When an adsorbed molybdenum cluster of 2 atoms on clean monoclinic HfO2(-111) (lowest-energy isomer identified, without surface reaction) is calculated with HSE06+D3(BJ)//r2SCAN+rVV10 (remark: the same calculation in r2SCAN+rVV10 missed its lab check), the per-atom atomisation energy of the adsorbed cluster into gas-phase atoms, leaving the clean slab is 2.62 eV.

We ran transition-state theory on r2SCAN+rVV10 on the reaction Mo-[C3H7Si]* + MoCl5 → Mo-MoCl4* + [C3H7Si]Cl at a full inhibitor layer of trichloro(propyl)silane (bound by Si(nPr)Cl3 → SiC3H7* + 3 Cl*; 2.0 per nm²) on bare Mo(110) (1.54 nm² cell, gas at 10 Pa) (remark: not checked against measurements; other bonds change too; with estimated vibrations) and found that its Arrhenius activation energy for product desorption into the gas phase at 400 °C is 1.97 eV, its log10 of the prefactor of desorption of the gaseous product in s⁻¹ at 400 °C is 18.9 and its 400 °C desorption rate constant of the gaseous product, as log10(k/s⁻¹) is 4.2.

We ran PBEsol on Ga3Pd5 (No. 55) (r2SCAN-relaxed structure, c < a < b) and found that its ballistic conductance per unit area across the (111) plane is 0.442 ×10¹⁵ S/m².

We ran PBEsol on r2SCAN geometries on substitutional Mo on the Ti site (Mo_Ti) in AlTi2C (No. 194) (remark: not checked against measurements) and found that its defect formation energy of dissolved Mo, chemical potentials fixed by bulk Mo and bulk Ti is 0.56 eV.

When the reaction Mo(CO)6 → MoC6O6(NH2)* (in which the surface's Si-N bond parts, with what it took from the surface in brackets) at a full inhibitor layer of butanoic acid (bound by nPrCOOH + NH2* → C4H7O2* + NH3; 4.3 per nm²) on amorphous Si3N4 with 4.3 NH2 and 4.3 NH per nm² (1.16 nm² cell) is calculated with ωB97M-V//r2SCAN+rVV10 (remark: not checked against measurements; its edge-sharing tetrahedra may be unusually reactive; one patch of a glass that a learned potential made; the slab has a lower form), the reaction energy with the products still adsorbed, referenced to the separated reactants is 0.74 eV.

When oxygen vacancy (V_O) in amorphous indium gallium zinc oxide with In:Ga:Zn = 1:3:2 (mean for 3 oxygen sites, each surrounded by 1 In, 1 Ga and 2 Zn) is calculated with HSE06 (remark: a learned potential made the glass; not checked against measurements), the smallest single-jump barrier for the vacancy to move, charge +2 is 0.56 eV.

When SiN(C(CH3)(NCH3))(CH3) on a (10-11)-oriented Ru surface is calculated with rev-vdW-DF2 (remark: some starts fell apart, so it may be short-lived), the shortest N–Ru bond length between adsorbate and surface is 2.12 angstrom, the shortest C–Ru bond length between adsorbate and surface is 2.12 angstrom, the shortest Si–Ru bond length between adsorbate and surface is 2.40 angstrom, the max. C-N bond length (adsorbate) is 1.48 angstrom, the d(C–C) in the adsorbate is 1.51 angstrom and the adsorbate N–Si bond length is 1.85 angstrom.

We ran r2SCAN+rVV10 on wurtzite-type AlN with calcium substituted on 16.7% and titanium on 16.7% of the cation sites ((0001) film, -3% epitaxial strain, one Al32Ca8Ti8N48 SQS supercell) and found that its effective coordination number of nitrogen is 3.5 and its mean bond length at N sites is 1.896 angstrom.

When polar orthorhombic (Pca2_1) HfO2, Ta on 12.5% of cation sites, compensating cation vacancies on 3.12% of cation sites (no applied stress, one quasirandom Hf27Ta4O64 supercell, single-domain homogeneous reversal, Pbcm-mediated, O crossing from one side of the cation planes to the other) is calculated with LDA (remark: the same calculation in r2SCAN+rVV10 missed its lab check; real films switch at far lower fields), the E_c,int from the path's maximum slope, forward direction is 21.6 MV/cm and the ideal coercive field from the steepest point of the switching energy profile, backward is 22.6 MV/cm.

When As on Zn's site in ZnInGaO4 (R3m) (in the growth that favours it most, with chemical potentials relative to the elements of 0 eV for As and -1 eV for Zn) is calculated with r2SCAN with HSE06 band edges (remark: an unsure finite-size correction; not checked against measurements), the charge-state +3 formation energy (E_F at the VB maximum) is -5.94 eV and the E_form (E_F at midgap) is -1.40 eV.

When Au vacancy in AuAl (P21/m) (the 2e Au site whose nearest neighbor is Al at 2.61 Å, cell with β = 92°) is calculated with r2SCAN + dilute-defect thermodynamics (remark: not checked against measurements), the low-T effective defect formation energy, E_f^eff, for the on-stoichiometry crystal is 0.85 eV.

We ran PBEsol ΔSCF on r2SCAN+rVV10 geometries on a C atom (bonded to 2 F, and to Ir of the surface) of intact adsorbed CF2 on Ir(111), with a quarter layer of O in fcc hollows (2×2) (coverage 0.98 per nm²) (remark: not checked against measurements; at best metastable, as a reacted form is lower) and found that its work-function-corrected C 1s binding energy shift vs. C with 2 bonded F neighbours in CF2 vapour (Φ of the adsorbate-free surface added) is -4.67 eV.

When an isolated pair of neutral Ga and Xe atoms (lowest electronic state found, relative to the separate atoms) is calculated with scalar-relativistic Hartree-Fock (remark: not checked against measurements), the pair potential V(r) at r = 1.3 Å is 60.14 eV, the pair potential V(r) at r = 1.4 Å is 42.53 eV, the pair potential V(r) at r = 1.5 Å is 30.37 eV, the pair potential V(r) at r = 1.6 Å is 21.85 eV, the pair potential V(r) at r = 1.8 Å is 11.56 eV and the pair potential V(r) at r = 2 Å is 6.308 eV.

We ran r2SCAN on wurtzite-type AlN with gadolinium substituted on 16.7% of the cation sites ((0001) film, -3% biaxial strain, Al40Gd8N48 SQS cell, homogeneous polarization switching via the h-BN-like structure) and found that its spontaneous polarisation along c, taken as half the switched charge is 136.0 μC cm⁻².

We ran LDA on r2SCAN+rVV10 geometries on Gd_Hf–V_O pair at the 180° (010) DW in polar o-phase HfO2 (Pca2_1) (tetragonal mode preserved across the wall, polar layers in registry, charge state +1, defect pair at (0, 0, 0) and (0.25, -0.25, 0.25) in the nonpolar parent cell, 3-fold coordinated O site, one pair per 53 Å² of wall, wall motion with O remaining inside its cation tetrahedron) (remark: not checked against measurements) and found that its DW migration barrier, defect-free, same wall area is 0.191 eV.

When a rutile TiO2 supercell (16 formula units) containing 1 oxygen vacancy and 2 Al substituting for Ti (most stable configuration found, (101)-oriented film coherently strained on MoO2, P1 symmetry, axes of the ideal rutile cell, monodomain, 0 K, fixed strain) is calculated with PBEsol (remark: the same calculation in r2SCAN+rVV10 missed its lab check; the rutile cell can't hold a distortion that may lower it; for one orientation of the dopants; the cell is polar, so this may be a frozen ferroelectric's response; undoped rutile TiO2 comes out much too soft), the smallest principal component of the static permittivity tensor is 28.5, the second-largest principal static dielectric constant is 117 and the largest eigenvalue of the static dielectric tensor is 277.